At the LAK on r2SCAN geometries level, an O atom (neighbours Ga at 1.88 Å (which has 3 O), In at 2.10 Å (6 O), In at 2.24 Å (6 O); 3.44 Å from the defect) at an O vacancy (charge +1; the missing O was bonded to 1 In, 1 Ga and 1 Zn; nearest metals Ga at 1.9 Å, Zn at 2.0 Å, In at 2.9 Å, Ga at 3.1 Å and Ga at 3.2 Å) in a-InGaZnO (In:Ga:Zn = 1:2:1) (remark: not checked against measurements; a learned potential made the glass; this form is never the stable one in HSE06) shows an isotropic hyperfine interaction constant of the ¹⁷O nucleus of -55.0 MHz, a smallest-magnitude principal value of the ¹⁷O hyperfine tensor of -41.5 MHz, a principal ¹⁷O hyperfine coupling constant of intermediate magnitude of -42.1 MHz and a ¹⁷O hyperfine coupling Azz (largest-magnitude principal value) of -81.4 MHz.

At the HSE06 on r2SCAN geometries level, an O atom (neighbours Ga at 1.90 Å (which has 5 O), Zn at 1.98 Å (3 O), In at 2.19 Å (4 O), In at 2.42 Å (4 O); 2.84 Å from the defect) at an O vacancy (charge +1; the missing O was bonded to 2 In, 1 Ga and 1 Zn; nearest metals Zn at 2.2 Å, In at 2.2 Å, In at 2.4 Å, Ga at 2.8 Å and Zn at 3.2 Å) in amorphous InGaZnO4 (remark: not checked against measurements; a learned potential made the glass; it may ionize in a larger cell; this form is never the stable one in HSE06) shows an isotropic hyperfine interaction constant of the ¹⁷O nucleus of -115 MHz, a smallest-magnitude principal value of the ¹⁷O hyperfine tensor of -104 MHz, a principal ¹⁷O hyperfine coupling constant of intermediate magnitude of -104 MHz and a ¹⁷O hyperfine coupling Azz (largest-magnitude principal value) of -138 MHz.

At the HSE06 on r2SCAN geometries level, an O atom (neighbours Ga at 1.86 Å (which has 4 O), Ga at 1.88 Å (4 O), Zn at 1.97 Å (4 O); H at 2.27 Å; 2.27 Å from the defect) at interstitial H (charge 0; as H on metal; nearest metals Zn at 1.8 Å, Zn at 2.3 Å, Ga at 2.5 Å, Ga at 2.9 Å and Ga at 3.1 Å) in non-crystalline Ga-Zn oxide of metal composition Ga:Zn = 5:1 (remark: a learned potential made the glass; this form is never the stable one in HSE06) shows an isotropic hyperfine interaction constant of the ¹⁷O nucleus of -44.8 MHz, a smallest-magnitude principal value of the ¹⁷O hyperfine tensor of -26.5 MHz, a principal ¹⁷O hyperfine coupling constant of intermediate magnitude of -26.6 MHz and a ¹⁷O hyperfine coupling Azz (largest-magnitude principal value) of -81.3 MHz.

At the r2SCAN level, an O atom (neighbours In at 2.05 Å (which has 5 O), In at 2.20 Å (5 O), In at 2.23 Å (6 O); 2.36 Å from the defect) at an O vacancy (charge +1; the missing O was bonded to 3 In; nearest metals In at 1.9 Å, In at 2.0 Å, In at 2.1 Å, In at 3.5 Å and In at 3.8 Å) in non-crystalline In-Zn oxide of metal composition In:Zn = 5:1 (remark: not checked against measurements; a learned potential made the glass; it may ionize in a larger cell; this form is never the stable one in HSE06) shows an isotropic hyperfine interaction constant of the ¹⁷O nucleus of -55.4 MHz, a smallest-magnitude principal value of the ¹⁷O hyperfine tensor of -48.8 MHz, a principal ¹⁷O hyperfine coupling constant of intermediate magnitude of -49.0 MHz and a ¹⁷O hyperfine coupling Azz (largest-magnitude principal value) of -68.5 MHz.

According to LAK on r2SCAN geometries, an O atom (neighbours Ga at 1.86 Å (which has 4 O), Zn at 1.96 Å (3 O), In at 2.09 Å (5 O); 2.67 Å from the defect) at an O vacancy (charge +1; the missing O was bonded to 1 In and 2 Zn; nearest metals Zn at 1.6 Å, Zn at 1.7 Å, Zn at 2.7 Å, In at 3.0 Å and In at 3.1 Å) in amorphous In-Ga-Zn oxide (In:Ga:Zn = 1:1:4) (remark: not checked against measurements; a learned potential made the glass; it may ionize in a larger cell; this form is never the stable one in HSE06) has an isotropic hyperfine interaction constant of the ¹⁷O nucleus of -31.8 MHz, a smallest-magnitude principal value of the ¹⁷O hyperfine tensor of -23.9 MHz, a principal ¹⁷O hyperfine coupling constant of intermediate magnitude of -24.3 MHz and a ¹⁷O hyperfine coupling Azz (largest-magnitude principal value) of -47.2 MHz.

According to LAK on r2SCAN geometries, an O atom (neighbours Ga at 1.82 Å (which has 4 O), Ga at 1.98 Å (5 O), In at 2.11 Å (5 O); 2.43 Å from the defect) at an O vacancy (charge +1; the missing O was bonded to 1 In and 2 Ga; nearest metals Ga at 1.8 Å, Ga at 2.0 Å, In at 2.3 Å, In at 3.3 Å and Ga at 3.5 Å) in non-crystalline In-Ga oxide of metal composition In:Ga = 1:2 (remark: not checked against measurements; a learned potential made the glass; it may ionize in a larger cell; this form is never the stable one in HSE06) has an isotropic hyperfine interaction constant of the ¹⁷O nucleus of -80.7 MHz, a smallest-magnitude principal value of the ¹⁷O hyperfine tensor of -71.7 MHz, a principal ¹⁷O hyperfine coupling constant of intermediate magnitude of -72.6 MHz and a ¹⁷O hyperfine coupling Azz (largest-magnitude principal value) of -97.9 MHz.

At the LAK on r2SCAN geometries level, an O atom (neighbours Ga at 1.89 Å (which has 4 O), Zn at 1.96 Å (4 O), Zn at 2.00 Å (4 O), Zn at 2.14 Å (4 O); 2.67 Å from the defect) at an O vacancy (charge +1; the missing O was bonded to 4 Zn; nearest metals Zn at 1.9 Å, Zn at 2.0 Å, Zn at 2.3 Å, Zn at 2.5 Å and Zn at 2.6 Å) in a-InGaZnO (In:Ga:Zn = 1:3:6) (remark: not checked against measurements; a learned potential made the glass; it may ionize in a larger cell; this form is never the stable one in HSE06) shows an isotropic hyperfine interaction constant of the ¹⁷O nucleus of -59.4 MHz, a smallest-magnitude principal value of the ¹⁷O hyperfine tensor of -53.8 MHz, a principal ¹⁷O hyperfine coupling constant of intermediate magnitude of -54.1 MHz and a ¹⁷O hyperfine coupling Azz (largest-magnitude principal value) of -70.2 MHz.

At the LAK on r2SCAN geometries level, an O atom (neighbours In at 2.08 Å (which has 5 O), In at 2.08 Å (4 O), In at 2.18 Å (5 O); 3.31 Å from the defect) at an O vacancy (charge +1; the missing O was bonded to 2 In and 1 Ga; nearest metals In at 1.9 Å, In at 2.1 Å, Ga at 2.3 Å, In at 3.3 Å and In at 3.7 Å) in a-InGaZnO (In:Ga:Zn = 3:1:2) (remark: not checked against measurements; a learned potential made the glass; it may ionize in a larger cell; this form is never the stable one in HSE06) shows an isotropic hyperfine interaction constant of the ¹⁷O nucleus of -38.3 MHz, a smallest-magnitude principal value of the ¹⁷O hyperfine tensor of -27.5 MHz, a principal ¹⁷O hyperfine coupling constant of intermediate magnitude of -27.9 MHz and a ¹⁷O hyperfine coupling Azz (largest-magnitude principal value) of -59.5 MHz.

At the r2SCAN level, an O atom (neighbours Zn at 1.94 Å (which has 4 O), Zn at 2.00 Å (4 O), In at 2.11 Å (4 O); 3.22 Å from the defect) at an O vacancy (charge +1; the missing O was bonded to 2 In and 2 Zn; nearest metals Zn at 1.7 Å, In at 2.1 Å, Zn at 2.3 Å, In at 2.4 Å and In at 3.8 Å) in amorphous In-Ga-Zn oxide (In:Ga:Zn = 3:1:1) (remark: not checked against measurements; a learned potential made the glass; it may ionize in a larger cell; this form is never the stable one in HSE06) shows an isotropic hyperfine interaction constant of the ¹⁷O nucleus of -72.0 MHz, a smallest-magnitude principal value of the ¹⁷O hyperfine tensor of -55.0 MHz, a principal ¹⁷O hyperfine coupling constant of intermediate magnitude of -56.0 MHz and a ¹⁷O hyperfine coupling Azz (largest-magnitude principal value) of -104 MHz.

At the LAK on r2SCAN geometries level, an O atom (neighbours Ga at 1.87 Å (which has 3 O), Ga at 1.87 Å (4 O), Ga at 1.93 Å (4 O); 3.18 Å from the defect) at an O vacancy (charge +1; the missing O was bonded to 2 Ga and 1 Zn; nearest metals Zn at 1.9 Å, Ga at 1.9 Å, Ga at 2.5 Å, Ga at 3.1 Å and Ga at 3.2 Å) in amorphous Ga-Zn oxide (Ga:Zn = 2:1) (remark: not checked against measurements; a learned potential made the glass; this form is never the stable one in HSE06) shows an isotropic hyperfine interaction constant of the ¹⁷O nucleus of -70.7 MHz, a smallest-magnitude principal value of the ¹⁷O hyperfine tensor of -60.8 MHz, a principal ¹⁷O hyperfine coupling constant of intermediate magnitude of -60.9 MHz and a ¹⁷O hyperfine coupling Azz (largest-magnitude principal value) of -90.4 MHz.

According to LAK on r2SCAN geometries, an O atom (neighbours Ga at 1.84 Å (which has 4 O), In at 2.10 Å (5 O), Zn at 2.13 Å (4 O); 2.56 Å from the defect) at interstitial H (charge 0; as H on metal; nearest metals Zn at 1.9 Å, Zn at 2.5 Å, Ga at 2.5 Å, Zn at 2.7 Å and Ga at 3.0 Å) in amorphous In-Ga-Zn oxide (In:Ga:Zn = 1:3:2) (remark: a learned potential made the glass; the structure isn't a minimum in HSE06; this form is never the stable one in HSE06) has an isotropic hyperfine interaction constant of the ¹⁷O nucleus of -31.3 MHz, a smallest-magnitude principal value of the ¹⁷O hyperfine tensor of -19.7 MHz, a principal ¹⁷O hyperfine coupling constant of intermediate magnitude of -19.8 MHz and a ¹⁷O hyperfine coupling Azz (largest-magnitude principal value) of -54.4 MHz.

At the r2SCAN level, an O atom (neighbours In at 2.16 Å (which has 5 O), In at 2.17 Å (4 O), In at 2.25 Å (6 O), In at 2.33 Å (6 O); 2.86 Å from the defect) at an O vacancy (charge +1; the missing O was bonded to 3 In and 1 Zn; nearest metals Zn at 2.0 Å, In at 2.1 Å, In at 2.5 Å, In at 3.0 Å and Zn at 3.6 Å) in amorphous In-Ga-Zn oxide (In:Ga:Zn = 4:2:3) (remark: not checked against measurements; a learned potential made the glass; it may ionize in a larger cell; this form is never the stable one in HSE06) shows an isotropic hyperfine interaction constant of the ¹⁷O nucleus of -92.0 MHz, a smallest-magnitude principal value of the ¹⁷O hyperfine tensor of -81.0 MHz, a principal ¹⁷O hyperfine coupling constant of intermediate magnitude of -81.0 MHz and a ¹⁷O hyperfine coupling Azz (largest-magnitude principal value) of -114 MHz.

At the LAK on r2SCAN geometries level, an O atom (neighbours In at 2.12 Å (which has 5 O), In at 2.19 Å (5 O), In at 2.27 Å (5 O), In at 2.45 Å (6 O); 3.26 Å from the defect) at an O vacancy (charge +1; the missing O was bonded to 4 In; nearest metals In at 2.1 Å, In at 2.2 Å, In at 2.3 Å, In at 2.7 Å and Ga at 3.6 Å) in amorphous In-Ga oxide (In:Ga = 2:1) (remark: not checked against measurements; a learned potential made the glass; this form is never the stable one in HSE06) shows an isotropic hyperfine interaction constant of the ¹⁷O nucleus of -59.3 MHz, a smallest-magnitude principal value of the ¹⁷O hyperfine tensor of -46.0 MHz, a principal ¹⁷O hyperfine coupling constant of intermediate magnitude of -46.5 MHz and a ¹⁷O hyperfine coupling Azz (largest-magnitude principal value) of -85.5 MHz.

According to r2SCAN, an O atom (neighbours Ga at 1.92 Å (which has 3 O), Ga at 1.97 Å (5 O), Zn at 2.01 Å (4 O), Zn at 2.08 Å (5 O); 3.18 Å from the defect) at an O vacancy (charge +1; the missing O was bonded to 1 Ga and 3 Zn; nearest metals Ga at 1.9 Å, Zn at 2.5 Å, Zn at 2.6 Å, Zn at 2.7 Å and Ga at 3.6 Å) in non-crystalline Ga-Zn oxide of metal composition Ga:Zn = 1:1 (remark: not checked against measurements; a learned potential made the glass; this form is never the stable one in HSE06) has an isotropic hyperfine interaction constant of the ¹⁷O nucleus of -61.9 MHz, a smallest-magnitude principal value of the ¹⁷O hyperfine tensor of -51.3 MHz, a principal ¹⁷O hyperfine coupling constant of intermediate magnitude of -51.4 MHz and a ¹⁷O hyperfine coupling Azz (largest-magnitude principal value) of -83.0 MHz.

According to HSE06 on r2SCAN geometries, an O atom (neighbours Zn at 1.92 Å (which has 3 O), Zn at 1.97 Å (4 O), Zn at 2.13 Å (4 O), Zn at 2.18 Å (5 O); 2.4 Å from the defect) at an O vacancy (charge +1; the missing O was bonded to 1 Ga and 2 Zn; nearest metals Ga at 1.8 Å, Zn at 1.8 Å, Zn at 1.8 Å, Zn at 3.1 Å and Zn at 3.4 Å) in non-crystalline Ga-Zn oxide of metal composition Ga:Zn = 1:5 (remark: not checked against measurements; a learned potential made the glass; this form is never the stable one in HSE06) has an isotropic hyperfine interaction constant of the ¹⁷O nucleus of -47.0 MHz, a smallest-magnitude principal value of the ¹⁷O hyperfine tensor of -37.1 MHz, a principal ¹⁷O hyperfine coupling constant of intermediate magnitude of -37.2 MHz and a ¹⁷O hyperfine coupling Azz (largest-magnitude principal value) of -66.5 MHz.

At the r2SCAN level, an O atom (neighbours Ga at 1.93 Å (which has 5 O), In at 2.08 Å (4 O), In at 2.24 Å (6 O), In at 2.30 Å (5 O); 2.91 Å from the defect) at an O vacancy (charge +1; the missing O was bonded to 3 In; nearest metals In at 2.1 Å, In at 2.3 Å, In at 2.4 Å, In at 2.8 Å and Ga at 3.7 Å) in non-crystalline In-Ga oxide of metal composition In:Ga = 3:1 (remark: not checked against measurements; a learned potential made the glass; it may ionize in a larger cell; this form is never the stable one in HSE06) shows an isotropic hyperfine interaction constant of the ¹⁷O nucleus of -66.4 MHz, a smallest-magnitude principal value of the ¹⁷O hyperfine tensor of -54.9 MHz, a principal ¹⁷O hyperfine coupling constant of intermediate magnitude of -55.4 MHz and a ¹⁷O hyperfine coupling Azz (largest-magnitude principal value) of -88.9 MHz.

According to LAK on r2SCAN geometries, an O atom (neighbours Ga at 1.85 Å (which has 4 O), Ga at 2.16 Å (5 O), In at 2.18 Å (4 O), Ga at 2.33 Å (6 O); 2.43 Å from the defect) at an O vacancy holding one H (charge 0; as H on metal; the missing O was bonded to 3 Ga; nearest metals Ga at 1.8 Å, Ga at 2.1 Å, Ga at 2.3 Å, Ga at 3.2 Å and Ga at 3.3 Å) in non-crystalline In-Ga oxide of metal composition In:Ga = 1:5 (remark: not checked against measurements; a learned potential made the glass; it may ionize in a larger cell; this form is never the stable one in HSE06) has an isotropic hyperfine interaction constant of the ¹⁷O nucleus of -71.0 MHz, a smallest-magnitude principal value of the ¹⁷O hyperfine tensor of -57.0 MHz, a principal ¹⁷O hyperfine coupling constant of intermediate magnitude of -57.0 MHz and a ¹⁷O hyperfine coupling Azz (largest-magnitude principal value) of -98.0 MHz.

At the HSE06 on r2SCAN geometries level, an O atom (neighbours Ga at 1.96 Å (which has 4 O), Zn at 2.00 Å (4 O), In at 2.23 Å (6 O); H at 1.94 Å; 1.94 Å from the defect) with the most spin in its sphere at interstitial H (charge 0; as H on metal; nearest metals Ga at 1.8 Å, Zn at 2.6 Å, Zn at 2.7 Å, Ga at 2.7 Å and In at 3.1 Å) in a-InGaZnO (In:Ga:Zn = 5:1:6) (remark: a learned potential made the glass; this form is never the stable one in HSE06) shows an isotropic hyperfine interaction constant of the ¹⁷O nucleus of -75.0 MHz, a smallest-magnitude principal value of the ¹⁷O hyperfine tensor of -16.0 MHz, a principal ¹⁷O hyperfine coupling constant of intermediate magnitude of -17.0 MHz and a ¹⁷O hyperfine coupling Azz (largest-magnitude principal value) of -194 MHz.

According to HSE06 on r2SCAN geometries, an O atom (neighbours Ga at 1.87 Å (which has 4 O), Ga at 1.87 Å (3 O), Ga at 2.13 Å (5 O), In at 2.56 Å (6 O); 2.9 Å from the defect) at an O vacancy (charge +1; the missing O was bonded to 3 Ga and 1 Zn; nearest metals Ga at 1.7 Å, Ga at 2.0 Å, Ga at 2.4 Å, Zn at 2.6 Å and Ga at 3.6 Å) in amorphous In-Ga-Zn oxide (In:Ga:Zn = 1:4:1) (remark: not checked against measurements; a learned potential made the glass; this form is never the stable one in HSE06) has an isotropic hyperfine interaction constant of the ¹⁷O nucleus of -28.9 MHz, a smallest-magnitude principal value of the ¹⁷O hyperfine tensor of -17.9 MHz, a principal ¹⁷O hyperfine coupling constant of intermediate magnitude of -18.3 MHz and a ¹⁷O hyperfine coupling Azz (largest-magnitude principal value) of -50.4 MHz.

At the LAK on r2SCAN geometries level, an O atom (neighbours Zn at 1.92 Å (which has 4 O), In at 2.20 Å (6 O), In at 2.24 Å (6 O), In at 2.24 Å (6 O); 2.43 Å from the defect) at interstitial H (charge 0; as H on metal; nearest metals Zn at 1.8 Å, Zn at 1.8 Å, In at 3.6 Å, In at 3.6 Å and Zn at 3.6 Å) in non-crystalline In-Zn oxide of metal composition In:Zn = 1:1 (remark: a learned potential made the glass; this form is never the stable one in HSE06) shows an isotropic hyperfine interaction constant of the ¹⁷O nucleus of -47.5 MHz, a smallest-magnitude principal value of the ¹⁷O hyperfine tensor of -30.4 MHz, a principal ¹⁷O hyperfine coupling constant of intermediate magnitude of -30.5 MHz and a ¹⁷O hyperfine coupling Azz (largest-magnitude principal value) of -81.6 MHz.

At the r2SCAN level, an O atom (neighbours Zn at 1.91 Å (which has 4 O), In at 2.20 Å (5 O), In at 2.21 Å (6 O), In at 2.26 Å (4 O); 1.77 Å from the defect) at an O vacancy (charge +1; the missing O was bonded to 1 In and 3 Zn; nearest metals Zn at 1.7 Å, In at 1.8 Å, Zn at 2.2 Å, Zn at 2.7 Å and In at 3.2 Å) in non-crystalline In-Zn oxide of metal composition In:Zn = 1:2 (remark: not checked against measurements; a learned potential made the glass; it may ionize in a larger cell; this form is never the stable one in HSE06) shows an isotropic hyperfine interaction constant of the ¹⁷O nucleus of -94.0 MHz, a smallest-magnitude principal value of the ¹⁷O hyperfine tensor of -86.0 MHz, a principal ¹⁷O hyperfine coupling constant of intermediate magnitude of -86.0 MHz and a ¹⁷O hyperfine coupling Azz (largest-magnitude principal value) of -112 MHz.

At the HSE06 on r2SCAN geometries level, an O atom (neighbours Ga at 1.85 Å (which has 4 O), Ga at 1.86 Å (4 O), Zn at 1.99 Å (4 O); 2.59 Å from the defect) at an O vacancy (charge +1; the missing O was bonded to 2 In and 2 Zn; nearest metals Zn at 1.9 Å, Zn at 2.0 Å, In at 2.4 Å, In at 2.5 Å and Ga at 3.3 Å) in amorphous In-Ga-Zn oxide (In:Ga:Zn = 2:1:1) (remark: not checked against measurements; a learned potential made the glass; it may ionize in a larger cell; this form is never the stable one in HSE06) shows an isotropic hyperfine interaction constant of the ¹⁷O nucleus of -30.6 MHz, a smallest-magnitude principal value of the ¹⁷O hyperfine tensor of -26.3 MHz, a principal ¹⁷O hyperfine coupling constant of intermediate magnitude of -26.4 MHz and a ¹⁷O hyperfine coupling Azz (largest-magnitude principal value) of -39.1 MHz.

At the HSE06 on r2SCAN geometries level, an O atom (neighbours Ga at 1.89 Å (which has 5 O), Ga at 1.89 Å (4 O), Ga at 1.94 Å (4 O); 2.77 Å from the defect) at an O vacancy (charge +1; the missing O was bonded to 3 Ga; nearest metals Ga at 1.7 Å, Ga at 2.1 Å, Ga at 2.4 Å, Ga at 2.6 Å and Ga at 3.3 Å) in Ga₂O₃ in the amorphous phase (remark: not checked against measurements; a learned potential made the glass; this form is never the stable one in HSE06) shows an isotropic hyperfine interaction constant of the ¹⁷O nucleus of -73.0 MHz, a smallest-magnitude principal value of the ¹⁷O hyperfine tensor of -62.2 MHz, a principal ¹⁷O hyperfine coupling constant of intermediate magnitude of -62.7 MHz and a ¹⁷O hyperfine coupling Azz (largest-magnitude principal value) of -94.0 MHz.

At the r2SCAN level, an O atom (neighbours Zn at 2.01 Å (which has 4 O), Ga at 2.09 Å (5 O), In at 2.16 Å (6 O), In at 2.31 Å (6 O); 2.51 Å from the defect) at interstitial H (charge 0; as H on metal; nearest metals Zn at 1.7 Å, Ga at 1.9 Å, In at 2.9 Å, Ga at 3.1 Å and In at 3.1 Å) in a-InGaZnO (In:Ga:Zn = 2:2:1) (remark: a learned potential made the glass; the structure isn't a minimum in HSE06; this form is never the stable one in HSE06) shows an isotropic hyperfine interaction constant of the ¹⁷O nucleus of -21.8 MHz, a smallest-magnitude principal value of the ¹⁷O hyperfine tensor of 0.5 MHz, a principal ¹⁷O hyperfine coupling constant of intermediate magnitude of 0.6 MHz and a ¹⁷O hyperfine coupling Azz (largest-magnitude principal value) of -66.4 MHz.